First-principles data

* RbNa5As2 (P3m1): MACE-MPA-0 (machine-learned potential) K0 15 GPa
* Zn4SSe2Te (I-42m, no. 121): DFT-HSE06 formation energy from the elements -0.80 eV atom⁻¹
* KHf2PbO6 (C2/c): DFT (LDA) (remark: doubtful: it includes the strain energy of another functional's geometry) formation energy from the elements -2.83 eV atom⁻¹
* silver tetrathioarsenate (Pmn21, no. 31), pressure: 1.5 GPa: DFT-r2SCAN electron effective mass 0.22 mₑ